Calculated properties

crystal  system  method  d(C_ads–Al_surf), shortest [Å]  d_C–C of the adsorbed species [Å]  C–Si bond length in the adsorbate [Å]
vtms adsorbed on Al/Cu-terminated η2-CuAl(001) (axes b < c < a)  vtms: vinyltrimethylsilane, SiC5H12  rev-vdW-DF2  2.03  1.54  1.89